Computed values

The (10-11) surface of AlB2-type MgB2 (space group P6/mmm) (10.6 Å film) was studied in r2SCAN, where its workfunction equals 3.52 eV.
The (11-20) surface of CoCuSn4 (space group R-3m) (8.8 Å film) was studied in r2SCAN, where its workfunction equals 4.36 eV.
A two-dimensional structure of TaHf<sub>2</sub>S<sub>3</sub>Se<sub>3</sub> (space group R3) (1 layer) was studied in r2SCAN-L (remark: doubtful), where its workfunction equals 4.89 eV.
the (110) LaCa surface (space group P4/nmm) (7.9 Å film) was studied in WC, where its workfunction equals 1.82 eV.
Within r2SCAN, the (110) Co<sub>4</sub>RuSi<sub>5</sub> surface (space group P4/mmm) (8.0 Å film) is found to have a workfunction of 4.76 eV.
Within SOGGA, the (110) surface of Hf4C3N (space group P4/mmm) (4.6 Å film) (remark: doubtful) is found to have a workfunction of 2.84 eV.
Within r2SCAN+SOC, the (110) SnWS<sub>3</sub>Se surface (space group Imm2) (5.1 Å film) is found to have a workfunction of 5.24 eV.
The (101) surface of GdZnSn2 (space group P4/nmm) (11.9 Å film) was studied in PBEsol, where its workfunction equals 4.37 eV.
Within r2SCAN, the (001) ZnCu<sub>6</sub>Pt<sub>5</sub> surface (space group Immm) (11.4 Å film) is found to have a workfunction of 5.15 eV.
A (010) film of Hf2CuGe (about 8 Å thick (on the ordered crystal's own axes), with Au for the outermost Cu) was studied in PBEsol, where its workfunction equals 4.20 eV.
the (110) RhNbTaTi surface (space group P4mm) (4.5 Å film) was studied in PBEsol, where its workfunction equals 4.35 eV.
the (110) InSrBa surface (space group F-43m) (5.8 Å film) was studied in r2SCAN, where its workfunction equals 2.53 eV.
the (110) In<sub>3</sub>PtY<sub>4</sub> surface (space group P4/mmm) (12.5 Å film) was studied in HSE06, where its workfunction equals 3.50 eV.
the (10-10) Ni<sub>3</sub>Co surface (space group R-3m) (6.4 Å film) was studied in HSE06 (remark: doubtful: the cells may be in different spin or electronic states, so their differences needn't come from the stated change), where its workfunction equals 4.08 eV.
Within r2SCAN, a slab cut parallel to the (010) plane of Al<sub>4</sub>RhIr (about 7 Å thick (on the ordered crystal's own axes), with Co for the outermost Al) is found to have a workfunction of 4.44 eV.
Within TM, the (11-20) PdSrP surface (space group P6<sub>3</sub>/mmc) (6.1 Å film) is found to have a workfunction of 3.24 eV.
Within LDA, a slab cut parallel to the (10-10) plane of Zr<sub>3</sub>C<sub>2</sub>N (about 8 Å thick ({211} on the underlying cubic axes)) is found to have a workfunction of 4.21 eV.
Within r2SCAN, the (100) AlCuCr surface (space group P4/nmm) (8.8 Å film) is found to have a workfunction of 4.02 eV.
the (110) Rh<sub>4</sub>ZrSc<sub>5</sub> surface (space group P4/mmm) (4.5 Å film) was studied in PBEsol, where its workfunction equals 3.70 eV.
Within PBEsol, the (110) surface of Mn2Al (space group I4/mmm) (9.7 Å film) is found to have a workfunction of 4.89 eV.
Within PBEsol, the (110) Cu<sub>4</sub>As surface (space group I4/m) (4.1 Å film) is found to have a workfunction of 4.39 eV.
The (0001) surface of In2Se (space group P63/mmc) (16.9 Å film) was studied in r2SCAN, where its workfunction equals 3.45 eV.
Within r2SCAN, the (11-20) Sn<sub>2</sub>Au<sub>2</sub>CaSr surface (space group P-3m1) (7.2 Å film) is found to have a workfunction of 3.80 eV.
Within HSE06, a slab cut parallel to the (110) plane of CuPt<sub>2</sub>Co (about 8 Å thick, with Ir for the outermost Co) is found to have a workfunction of 5.20 eV.